Simulation summary

Compound & Space group & System & Theory & Remark & Result \\
\hline
wurtzite-derived Mg2PN3 & - & - & DFT (r2SCAN) & - & bulk modulus K 162 GPa \\
Be2PN3 & Cmc2_1 & - & a fit to the RPA's screening (on r²SCAN's bands) & - & range-separation parameter 1.51 Å⁻¹ \\
Rh4GaGe3 & R3 & (2-1-13)-oriented surface & DFT (r2SCAN) & - & γ_surf 1.41 J/m2 \\
Li2CuO2 & Immm & (011)-oriented surface & DFT (r2SCAN) & on (011), nearest to Li and O & dissociation barrier of adsorbed H2 (r2SCAN) 1.07 eV; dissociative adsorption barrier of gas-phase H2 (r2SCAN) 0.985 eV; H2 dissociation TS energy (r2SCAN) 0.98 eV \\
NiGe(BO3)2 & R-3 & - & r²SCAN+U & - & mass per unit volume 4.82 g/cc; decomposition energy (negative if stable) -12 meV atom⁻¹ \\
Pt3SnBi5 & P31m & - & DFT-PBEsol & - & G 24 GPa; Young modulus 64 GPa \\
Ni3B & Pnma & (001)-oriented surface, ISPIN = 1 & r²SCAN+rVV10 & - & WF 5.14 eV \\
Mg8Hg8Cd16Se31S & Cm & - & HSEsol & - & calculated SOC-corrected band gap 1.41 eV; mass per unit volume 5.74 g/cc; decomposition energy (negative if stable) 18 meV atom⁻¹ \\